Calculated properties

| compound | symmetry | theory | remark | heat of formation [eV per atom] |
|---|---|---|---|---|
| cadmium tin tungsten oxide CdSnWO6 | No. 102 | GAM | doubtful: it includes the strain energy of another functional's geometry | -1.4 |
| HfNb2TiO8 | Imm2 | SCAN+rVV10 | doubtful: it includes the strain energy of another functional's geometry | -3.2 |
| InAl3As3Sb | P3m1 | LDA | doubtful: it includes the strain energy of another functional's geometry | -0.3 |
| Pt-Ni compound Pt2Ni3 | No. 139 | PET-OMat-S (machine-learned potential) | - | 0.0 |
| ordered SrZn0.25Hg0.75O2 | No. 166 | r²SCAN | - | -1.9 |
| HfTiSi4 | F222 | rVV10 | doubtful: it includes the strain energy of another functional's geometry | -0.4 |
| monoclinic LaVO4 | - | HSE06 | - | -3.1 |
| Sr2Pd2Zn3 | C2/m | LDA | doubtful: it includes the strain energy of another functional's geometry | -0.5 |
| Ba2Sr6Au | Fm-3m | WC | doubtful: it includes the strain energy of another functional's geometry | -0.2 |
| Hf-Au compound HfAu5 | No. 12 | HSE06 | doubtful: it includes the strain energy of another functional's geometry | -0.3 |
| ordered Hf0.25Zr0.75TiGe | No. 38 | PET-OMat-S (machine-learned potential) | - | -0.7 |
| Hf-Rh-Al compound HfRhAl | No. 62 | HSE06 | doubtful: it includes the strain energy of another functional's geometry | -1.0 |